| formula | space group | system | theory | calculated energy band gap [eV] |
|---|---|---|---|---|
| InTaO4 | - | (001) film, about 8 Å thick, with Te for the outermost O | DFT (PBEsol) | 0.15 |
| In₂GaN₂As(010) slab | Imm2 | d_slab = 7.5 Å | r2SCAN meta-GGA | 0.00 |
| OsRuAl4 | C2/m | (100) surface, 16.7 Å film | DFT (PBE) | 0.00 |
| Li₄NH(110) slab | I4₁/a | d_slab = 5.1 Å | DFT (PBEsol) | 1.63 |